First-principles data

Formula, Theory, Remark, Result
amorphous W58Ni28Si14 alloy, r2SCAN, a learned potential made the glass; this method failed its lab check, thermal conductivity at 600 K 9.68 W/m-K
amorphous Ti56Zr32Al12 alloy, r2SCAN, a learned potential made the glass; some cells are partly ordered; this method failed its lab check, thermal conductivity at 600 K 9.25 W/m-K
amorphous Ti32Zr26W24B18, r2SCAN, a learned potential made the glass; this method failed its lab check, thermal conductivity at 600 K 9.04 W/m-K
amorphous Ni51Ta24Zr14P11 alloy, r2SCAN, a learned potential made the glass; this method failed its lab check, thermal conductivity at 600 K 8.39 W/m-K
amorphous Zr66Ni34, r2SCAN, a learned potential made the glass; this method failed its lab check, thermal conductivity at 100 K 2.01 W/m-K; thermal conductivity at 150 K 2.83 W/m-K; thermal conductivity at 200 K 3.60 W/m-K; thermal conductivity at 250 K 4.37 W/m-K; thermal conductivity at 400 K 6.67 W/m-K; thermal conductivity at 500 K 8.21 W/m-K
a-N47Mo36Si17, r2SCAN, a learned potential made the glass; this method failed its lab check, thermal conductivity at 100 K 0.839 W/m-K; thermal conductivity at 150 K 1.18 W/m-K; thermal conductivity at 200 K 1.47 W/m-K; thermal conductivity at 250 K 1.74 W/m-K; thermal conductivity at 400 K 2.50 W/m-K; thermal conductivity at 500 K 3.02 W/m-K
amorphous Ca40Zr40Cu20 alloy, r2SCAN, a learned potential made the glass; the alloy has partly unmixed; this method failed its lab check, thermal conductivity at 600 K 8.97 W/m-K
a-B40Mo37W13N10, r2SCAN, a learned potential made the glass; this method failed its lab check, thermal conductivity at 600 K 8.98 W/m-K
a-Ta60Si20N20, r2SCAN, a learned potential made the glass; some cells are partly ordered; this method failed its lab check, thermal conductivity at 600 K 7.30 W/m-K
amorphous Ti59Mo27Pd14 alloy, r2SCAN, a learned potential made the glass; this method failed its lab check, thermal conductivity at 600 K 10.4 W/m-K
amorphous Zr50Pt35P15 alloy, r2SCAN, a learned potential made the glass; this method failed its lab check, thermal conductivity at 100 K 1.43 W/m-K; thermal conductivity at 150 K 2.02 W/m-K; thermal conductivity at 200 K 2.59 W/m-K; thermal conductivity at 250 K 3.16 W/m-K; thermal conductivity at 400 K 4.86 W/m-K; thermal conductivity at 500 K 6.01 W/m-K
amorphous W64Ta24Cu12 alloy, r2SCAN, a learned potential made the glass; this method failed its lab check, thermal conductivity at 600 K 10.7 W/m-K
amorphous Ta39Ti29B24Nb8, r2SCAN, a learned potential made the glass; this method failed its lab check, thermal conductivity at 100 K 1.76 W/m-K; thermal conductivity at 150 K 2.51 W/m-K; thermal conductivity at 200 K 3.23 W/m-K; thermal conductivity at 250 K 3.93 W/m-K; thermal conductivity at 400 K 6.05 W/m-K; thermal conductivity at 500 K 7.49 W/m-K
amorphous Ta60Hf35N5, r2SCAN, a learned potential made the glass; some cells are partly ordered; this method failed its lab check, thermal conductivity at 600 K 9.75 W/m-K
amorphous W61Si39 alloy, r2SCAN, a learned potential made the glass; this method failed its lab check, thermal conductivity at 600 K 8.59 W/m-K
amorphous Ni67W17Zr16 alloy, r2SCAN, a learned potential made the glass; some cells are partly ordered; this method failed its lab check, thermal conductivity at 100 K 2.09 W/m-K; thermal conductivity at 150 K 2.98 W/m-K; thermal conductivity at 200 K 3.82 W/m-K; thermal conductivity at 250 K 4.63 W/m-K; thermal conductivity at 400 K 7.03 W/m-K; thermal conductivity at 500 K 8.62 W/m-K
amorphous Hf58Cu42 alloy, r2SCAN, a learned potential made the glass; this method failed its lab check, thermal conductivity at 600 K 8.47 W/m-K
amorphous Mg70Ag15Cu15 alloy, r2SCAN, a learned potential made the glass; this method failed its lab check, thermal conductivity at 600 K 21.3 W/m-K
amorphous La44Ti26Ca24W6 alloy, r2SCAN, a learned potential made the glass; the alloy has partly unmixed; this method failed its lab check, thermal conductivity at 100 K 1.49 W/m-K; thermal conductivity at 150 K 2.15 W/m-K; thermal conductivity at 200 K 2.81 W/m-K; thermal conductivity at 250 K 3.47 W/m-K; thermal conductivity at 400 K 5.47 W/m-K; thermal conductivity at 500 K 6.83 W/m-K
amorphous Ti30Cu20Ni20Nb15Zr15 alloy, r2SCAN, a learned potential made the glass; this method failed its lab check, thermal conductivity at 600 K 9.51 W/m-K
a-Ta51Cu27N22, r2SCAN, a learned potential made the glass; this method failed its lab check, thermal conductivity at 600 K 7.69 W/m-K
amorphous Zr67W28Al5, r2SCAN, a learned potential made the glass; some cells are partly ordered; this method failed its lab check, thermal conductivity at 600 K 10.8 W/m-K
amorphous W60Zr24B16 alloy, r2SCAN, a learned potential made the glass; this method failed its lab check, thermal conductivity at 100 K 1.89 W/m-K; thermal conductivity at 150 K 2.68 W/m-K; thermal conductivity at 200 K 3.43 W/m-K; thermal conductivity at 250 K 4.18 W/m-K; thermal conductivity at 400 K 6.40 W/m-K; thermal conductivity at 500 K 7.91 W/m-K
amorphous Zr72Ni22Mo6, r2SCAN, a learned potential made the glass; this method failed its lab check, thermal conductivity at 600 K 10.4 W/m-K